First-principles data

VFe2B2 (Pmmn) by r2SCAN → crystal density 6.55 g/cm^3, E_compound − E_competing phases 28 meV atom⁻¹, cohesive energy per atom 5.76 eV per atom, total DOS at the Fermi energy 0.35 per eV per atom
monoclinic Y4CI5 (No. 12) by r2SCAN+D4 → crystal density 5.40 g/cm^3, E_compound − E_competing phases -12 meV atom⁻¹, total DOS at the Fermi energy 0.45 per eV per atom
PtI3Cl (I-4) by r2SCAN+rVV10 → crystal density 6.25 g/cm^3, E_compound − E_competing phases 139 meV atom⁻¹, cohesive energy per atom 2.53 eV per atom
tetragonal CsHg4Sb3 (No. 123) by r2SCAN → crystal density 8.66 g/cm^3, E_compound − E_competing phases 60 meV atom⁻¹, cohesive energy per atom 1.40 eV per atom, total DOS at the Fermi energy 0.30 per eV per atom
antiperovskite Co3InN by r2SCAN → crystal density 9.10 g/cm^3, E_compound − E_competing phases 41 meV atom⁻¹, cohesive energy per atom 4.27 eV per atom, total DOS at the Fermi energy 0.31 per eV per atom
orthorhombic Cu2ZnGa2S5 (No. 20) by r2SCAN → crystal density 4.35 g/cm^3, E_compound − E_competing phases 2 meV atom⁻¹, cohesive energy per atom 3.74 eV per atom
orthorhombic La3Co2O7 (No. 44) by r2SCAN+U → crystal density 6.98 g/cm^3, E_compound − E_competing phases 32 meV atom⁻¹, total DOS at the Fermi energy 0.11 per eV per atom
hexagonal NaSnP (No. 186) by PBE → crystal density 3.56 g/cm^3, E_compound − E_competing phases 26 meV atom⁻¹, cohesive energy per atom 2.87 eV per atom